DFT results

RhAg8 (I4/mmm, #139), (100) face, 8.5 Å film
functional: DFT-r2SCAN
surface formation energy: 1.11 J/m^2